First-principles data

PBEsol on HSE06 geometries run on C [Fd-3m], Be on C's site next to a vacancy of C, charge -3, spin 1/2, about Cs symmetry, nucleus: C with 3 C at 1.49 to 1.52 Å, with the most spin, mean of 2 alike (remark: not a gapped ground state in this method) finished: ¹³C isotropic hyperfine parameter a_iso = 148 MHz, b(¹³C) (where A∥ = a + 2b) = 28.4 MHz, net unpaired spin inside the atomic Voronoi polyhedron = 0.269 electrons
PBEsol on HSE06 geometries run on 4H-silicon carbide, Tc_Si, 4H polytype, charge +1, spin 1, on the quasi-cubic site of Si, about C3v symmetry, nucleus: C with 4 Si at 1.88 to 1.89 Å, 4.81 Å from the atom with the most spin, mean of 3 alike finished: ¹³C isotropic hyperfine parameter a_iso = 1.38 MHz, b(¹³C) (where A∥ = a + 2b) = 0.46 MHz, net unpaired spin inside the atomic Voronoi polyhedron = 0.006 electrons